Simulation summary

Compound; Space group; System; Functional; Remark; Result; measured
LaPdCd2; Cmcm; -; optB86b-vdW; -; cell volume per atom 22.9 Å3/atom; -
BaBiAs2; C2/m; -; r²SCAN, intrinsic part, bands filled at 300 K; -; "SHC for spin along the spin-current direction (r2SCAN) 109 ħ/e S/cm; spin-Hall conductivity (SHC) at the r²SCAN level -26 ħ/e S/cm"; -
ScAl2CON; P3m1; -; rev-vdW-DF2; -; magnetic moment per atom 0.00 μB per atom; -
Pd₂CuCd; P4/mmm; -; r2SCAN; -; "density 10.75 g/cm^3; signed distance to the hull of all other phases (positive above) -2 meV per atom; E_coh 3.60 eV per atom; total density of states (TDOS) at EF 0.23 per eV per atom"; -
La₃ZnGaGe₄; Cm; -; r2SCAN; -; bulk modulus B 71 GPa; -
ordered MgTe₀.₅Se₀.₅; R3m; -; derived from AMSET without the carriers' screening of phonons (r²SCAN's bands fitted to HSE06's, with spin-orbit coupling), and from the phonons' Boltzmann equation (r²SCAN+rVV10); -; maximum n-type thermoelectric figure of merit at 900 K (κL scaled from 300 K) 0.117; -
La₂NiOsO₆; P2₁/c; -; r2SCAN; -; bulk modulus B 170 GPa; -
Ag₂PbF₈; C2/m; -; HSE06; -; calculated smallest direct gap 2.53 eV; -
Ca₃In₄Sn; Cmcm; (010) face; r²SCAN+rVV10; -; workfunction 3.26 eV; -
LaGeSi; Imma; -; r2SCAN; -; formation energy -0.72 eV per atom; -
Sr₄In₃; C2/c; -; r2SCAN; -; bulk modulus B 25 GPa; -
Sc₂SnSe; R3̄m; -; r2SCAN; -; calculated band gap Eg 0.00 eV; -
LiMgVO₄; Cmcm; (111) face; r²SCAN+rVV10; -; surface energy σ 1.05 J/m^2; -
TlDy3Te2; C2/m; -; r2SCAN; -; "G-modulus 32 GPa; modulus of elasticity in tension 82 GPa"; -
MnGe2; I4/mcm; -; r2SCAN; -; "largest site-resolved magnetic moment 2.69 μB; saturation magnetisation μ_0M_s 0.00 T; magnitude of the spin polarisation of the Fermi-level density of states 0.00 %; energy of the lowest non-ferromagnetic order relative to the ferromagnetic state -18 meV per magnetic atom"; -
V7Zn; R-3m; -; r2SCAN; -; "density 6.55 g/cm^3; signed distance to the hull of all other phases (positive above) 24 meV per atom; E_coh 4.27 eV per atom; total density of states (TDOS) at EF 0.95 per eV per atom"; -
YGaO3; R-3; -; r2SCAN; -; formation energy -2.87 eV per atom; -
Cu₂CdGeTeS₃; Cm; -; HSE06 with spin-orbit coupling; -; calculated band gap Eg 1.15 eV; -
ScZr₄N₅; C2/m; spin-orbit: if heavy; phonons alone in r²SCAN, at 300 K; -; "phonon-limited electrical resistivity at 300 K 16.59 uOhm cm; electronic mean free path ℓ at T = 300 K from r²SCAN, with any spin–orbit coupling correction included 5.7 nm"; -
α-GeTe; R3m; -; r²SCAN+rVV10; -; "density 6.12 g/cm^3; signed distance to the hull of all other phases (positive above) 24 meV per atom; E_coh 3.33 eV per atom"; density 6.14 g/cm³, cohesive energy 589 kJ/mol (heats of formation)
SrPtIn; Pnma; -; r²SCAN+rVV10, harmonic; -; "DFT (r2SCAN) frequency of the lowest-lying period-doubling lattice mode (imaginary taken as negative) 34 1/cm; maximum Γ-point phonon frequency ω_max (r²SCAN, no non-analytic term correction) 158 1/cm; frequency of the lowest-lying optic mode at the Brillouin-zone centre (r²SCAN, imaginary taken as negative) 52 1/cm; average phonon frequency (r2SCAN) 103 1/cm; r2SCAN ZPE 19.1 meV per atom; ratio of the upper to the lower edge of the first phononic band gap (r2SCAN with van der Waals correction, 1 if gapless) 1"; -
BaCr₃(P₂O₇)₂; P2₁/c; -; r²SCAN+U; -; "G-modulus 39 GPa; modulus of elasticity in tension 96 GPa"; -
MoO(PO₄); Cc; -; r²SCAN+U, with HSE06's ε∞; -; "maximum thickness-extensional electromechanical coupling k_t² 29.9 %; maximum longitudinal piezoelectric voltage coefficient 167.7 mV m/N; largest ratio of the squared effective piezoelectric coefficient e31,f to the absolute permittivity 17.7 GPa; max. thickness-shear k² 22.5 %"; -
Mg₂ScCr₃S₈; R3̄m; -; r2SCAN; -; formation energy -1.43 eV per atom; -
Ti₄N; C2/m; -; r2SCAN; -; cell volume per atom 14.5 Å3/atom; -
Y₃Mg₂Os; P4/mmm; -; r2SCAN; -; "density 5.52 g/cm^3; signed distance to the hull of all other phases (positive above) 18 meV per atom; E_coh 4.15 eV per atom; total density of states (TDOS) at EF 0.46 per eV per atom"; -
Sc₃PbS; Pnma; -; phonons alone in PBEsol, at 300 K; -; electron mean free path at 300 K 1.6 nm; -
Sc₃Al₅O₁₂; Ia3̄d; -; r²SCAN0; -; cell volume per atom 9.8 Å3/atom; -
GaSnBi; I4mm; -; r2SCAN; -; formation energy 0.22 eV per atom; -
Ba₄CaCu₂V₄F₂₈; C2; -; r²SCAN+U; the magnetic order is undecided; magnetic moment per atom 0.10 μB per atom; -
VMo₇; P4/mmm; -; r2SCAN; -; cell volume per atom 15.3 Å3/atom; -
Al4CO4; Cmc21; -; HSE06; -; "phonon thermal conductivity along a at 300 K from the BTE with HSE06 force constants 60.58 W/(m·K); b-axis lattice thermal conductivity at 300 K (HSE06, phonon BTE) 37.91 W/(m·K); c-axis lattice thermal conductivity at 300 K from the Boltzmann transport equation with HSE06 47.16 W/(m·K); phonon MFP at 50% of cumulative κL at 300 K from the HSE06 Boltzmann transport equation 204.1 nm; average isotopically pure lattice thermal conductivity at 300 K (BTE, HSE06) 48.64 W/(m·K); 4ph share of the total scattering rate of heat-carrying phonons at 300 K (HSE06 phonon BTE) 3.2 %"; -